Computed values

| Formula | System | Functional | Remark | Result |
|---|---|---|---|---|
| H3O⁺-mediated Ge–Si bond hydrolysis in GeH2(SiH3)–SiH3 (SiGe cluster model) in aqueous solution | 3 further explicit waters, etchant at 1 mol/L, direct path with no adduct | LC-ωPBE-D3(BJ)/SMD//B3LYP-D4 | this method missed its lab check | Gibbs free energy of association of the separated reactants into the reactant complex at 25 °C 34.4 kJ mol⁻¹; Gibbs free energy of the transition state (Ge–O formation, Ge–Si cleavage, 2 H transfers) relative to the separated reactants at 25 °C 210.9 kJ mol⁻¹; ΔG(separated reactants → product complex) at 25 °C 42.0 kJ mol⁻¹ |
| the aqueous cleavage of the Si-N bond of Si(OH)2-NH in the ring Si(OH)2NH(SiH2NH) (a cluster model of silicon nitride) by acid hydrolysis with H3O⁺ | 3 further explicit waters, etchant at 1 mol/L, associative path | PBE0-D3(BJ)/SMD//B3LYP-D4 | this method missed its lab check | Gibbs free energy of association of the separated reactants into the reactant complex at 25 °C -4.7 kJ mol⁻¹; ΔG_TS1 relative to the sum of the isolated reactants (Si–O bond making, T = 25 °C) 9.0 kJ mol⁻¹; G_rel of the 1st intermediate (adduct, T = 25 °C, referenced to separated reactants) -29.5 kJ mol⁻¹; Gibbs free energy of the second intermediate (adduct) relative to the separated reactants at 25 °C -26.2 kJ mol⁻¹; ΔG(separated reactants → product complex) at 25 °C -109.5 kJ mol⁻¹ |